- Mg5Zn [P-6m2, #187]: LDA (remark: doubtful: it includes the strain energy of another functional's geometry) enthalpy of formation 0.04 eV per atom
- FeCo2PdNi4 [P-4m2, #115], neutral iron on the nickel site (Fe(Ni)) (next to 4 Co, 4 Ni and 4 Pd), 32-atom cell: r²SCAN avg. 1NN radial relaxation around the defect (+ outward, − inward) 0.010 Å, maximum host-atom displacement Δr_max 0.021 Å
- La2Co3PtAs4 [P-4m2, #115], neutral vacancy on the cobalt sublattice (V(Co)) (4-fold site), 30-atom cell: PBEsol+DMFT maximum long-time d-shell magnetic moment in the paramagnetic phase 0.762 μ_B, largest instantaneous d-shell magnetic moment 1.536 μ_B
- Fe4Ni5 [I4/mmm], (100) surface, 7.5 Å film: HSE06 D(E) averaged from about 0.2 eV below to about 0.2 eV above E_F 0.247 states/eV per atom, spin polarization ratio near the Fermi energy 0.22 %, maximum atom-resolved spin moment 3.285 μ_B
- CuSiO3 [Pmma, #51]: DD-r2SCANH (remark: not the ground state) calculated energy gap between occupied and unoccupied states 5.450 eV, maximum atom-resolved spin moment 0.783 μ_B
- Sc4ZrN4 [I4/m], neutral Sc vacancy, 36-atom cell, from the pure elements: PET-OMat-S (machine-learned potential) ΔE_f 4.00 eV
- Rh4Cu5 [I4/mmm, #139]: PET-OMAD-S (machine-learned potential) volume 12.4 A^3/atom
- LiLa2FeO6 [R-3, #148], beryllium-for-iron substitution (Be(Fe)), 1 in 4: r²SCAN (remark: not the ground state; doubtful) total magnetic moment per cell 6 μ_B
- Ti3IrCo2(10-10) surface [P-3m1, #164], 7.3 Å film: BEEF-vdW (remark: doubtful: it includes the strain energy of another functional's geometry) surface energy γ 2.21 J/m²
- Pd9NiSn2 [P4/mmm, #123], lead-for-tin substitution (Pb(Sn)), 1 in 4: r²SCAN D(E) averaged from about 0.4 eV below to about 0.4 eV above E_F 0.770 states/eV per atom, spin polarization ratio near the Fermi energy -30.95 %
- Hf2TiS6, neutral S-on-Hf antisite in a sheet, 36-atom cell: r²SCAN vertical distance between the top and bottom atoms 2.974 Å, avg. 1NN radial relaxation around the defect (+ outward, − inward) -0.013 Å, maximum host-atom displacement Δr_max 0.238 Å
- baddeleyite-type TaNO, scandium-for-tantalum substitution (Sc(Ta)), 1 in 8: HSE06 calculated widest band gap in the vicinity of the Fermi level 2.552 eV, calculated energy gap between occupied and unoccupied states 0.000 eV [expt.: undoped TaNO (P21/c): band gap = 2.5 eV (approximate value)]
- Lu2MoO6(101) surface [I-42m, #121], 3.9 Å film: PET-MAD-S 1.6 (machine-learned potential) surface energy γ 0.65 J/m²
- CsRbCd2P2(11-20) surface [P-3m1, #164], 8.8 Å film: HISS calculated lowest direct band-gap energy E_dir 1.849 eV
- Cu2HfSe2S [P2_1/m, #11]: LDA (remark: doubtful: it includes the strain energy of another functional's geometry) energy relative to the composition-weighted average of Cu2HfS3 and Cu2HfSe3 in their P21/m forms -10.95 meV atom⁻¹
- Pb5SSe4 [Immm]: GGA-PBEsol enthalpy of formation -0.54 eV per atom